Computed values

Formula	Symmetry	System	Method	Remark	Result
orthorhombic BaNb2O6	C2221, No. 20	at T = 300 K	DFT-r2SCAN	-	median free path ℓ of the phonons that carry heat 13 nm; median group speed of heat-conducting phonon modes 2.5 km s⁻¹; median lifetime of heat-carrying phonons 5.4 ps
K3NaO8Ru2	C2/c, No. 15	-	r2SCAN and HSE06	-	electronic part of the relative permittivity (εel) 2.88; n 1.70; double refraction 0.023; sub-bandgap reflectance 0.067; electronic polarizability 21.2 Å³ per formula unit; max. polar LO freq. 881 cm⁻¹
Ba2MgP2	Cmc21	electrons	r2SCAN with spin–orbit coupling	-	peak relaxation-time-normalized power factor at 300 K with S at least 100 μV K⁻¹ in absolute value 3.5 ×10¹⁰ W/(m K² s); peak relaxation-time-normalized power factor at 600 K with S at least 100 μV K⁻¹ in absolute value 13 ×10¹⁰ W/(m K² s)
CaO7Ti2Zn2	Imm2, No. 44	-	DFT-r2SCAN	-	heat capacity per unit mass at constant volume and 298 K 0.607 kJ/(kg K)
LiMg(NH3)2(BH4)3	P63/m	holes	r2SCAN with spin–orbit coupling	-	largest ratio of power factor to scattering time at 300 K 8.8 ×10¹⁰ W/(m K² s); largest ratio of power factor to scattering time at 600 K 13 ×10¹⁰ W/(m K² s); largest ratio of power factor to scattering time at 900 K 15 ×10¹⁰ W/(m K² s)
Mg2SnVO6	P1	at 300 K	r2SCAN+U	-	frequency at which the normalised accumulated lattice thermal conductivity for 100 nm crystallites reaches 50% 102 cm⁻¹; frequency at which the normalised accumulated lattice thermal conductivity for 100 nm crystallites reaches 90% 302 cm⁻¹
Ir2P2Sr	P3221, No. 154	-	DFT-r2SCAN	without LO-TO splitting	top zone-centre optical mode 492 cm⁻¹
As4Cd2GeSi	I-4, No. 82	conduction electrons	HSE06 with spin–orbit coupling	-	largest ratio of power factor to scattering time at 300 K 3.6 ×10¹⁰ W/(m K² s); largest ratio of power factor to scattering time at 600 K 13 ×10¹⁰ W/(m K² s); largest ratio of power factor to scattering time at 900 K 27 ×10¹⁰ W/(m K² s)
Ca3N6SnZr2	C2/m, No. 12	-	DFT-r2SCAN	-	electronic part of the relative permittivity (εel) 7.81; lattice contribution to the static dielectric constant 39.8; n 2.79; double refraction 0.345; sub-bandgap reflectance 0.224; electronic polarizability 26.4 Å³ per formula unit
O4Tl3V	Imm2, No. 44	-	DFT-r2SCAN	-	frequency of the most intense IR-active phonon 726 cm⁻¹; absolute infrared intensity of the most intense band 2340 km/mol; summed IR intensity ΣI_IR 7458 km/mol; max. polar LO freq. 845 cm⁻¹
BiScTeO6	P-31c	at 600 K	DFT-r2SCAN	-	3rd-order/2nd-order force ratio in percent for thermal displacements with classical statistics 20; percentage contribution of four-phonon processes to the scattering of heat-carrying phonons 15; percent of lattice heat conduction due to interband phonon tunneling 28
Ca4SnTe5	I4/mmm, No. 139	at T = 300 K	r2SCAN+rVV10	-	lattice thermal conductivity κL 3.7 W m⁻¹ K⁻¹; lattice thermal conductivity κl in the absence of isotopic disorder 3.8 W m⁻¹ K⁻¹; lattice thermal conductivity at a crystallite size of 100 nm 2.8 W m⁻¹ K⁻¹; lattice thermal diffusivity αL 3.0 mm²/s; isochoric volumetric heat capacity 1.25 MJ/(m³ K); heat-capacity-weighted anharmonic linewidth-to-frequency ratio in percent 2.1
Ba4Co3NbO12	P1, No. 1	-	r2SCAN+U and PBEsol+U	-	electronic part of the relative permittivity (εel) 7.21; lattice contribution to the static dielectric constant 16.2; n 2.68; double refraction 0.357; sub-bandgap reflectance 0.209; electronic polarizability 41.5 Å³ per formula unit
Cu3PS4	I-42m, No. 121	at T = 300 K	DFT-r2SCAN	-	phonon frequency below which 50% of the heat is carried 41 cm⁻¹; phonon frequency below which 90% of the heat is carried 69 cm⁻¹
Cs2I6KRb3	C2/m, No. 12	-	r2SCAN+rVV10	-	minimum K–I interatomic distance 3.61 angstrom; minimum Rb–I interatomic distance 3.61 angstrom; minimum Cs–I interatomic distance 3.76 angstrom
Cd3S2Se	Fdd2, No. 43	-	r2SCAN+rVV10 and r2SCAN	signs depend on the cell's orientation	piezoelectric coefficient d15 -12.7 pC/N; piezoelectric coefficient d24 12.7 pC/N; piezoelectric coefficient d31 -6.3 pC/N; piezoelectric coefficient d32 6.3 pC/N; piezoelectric coefficient d33 0.0 pC/N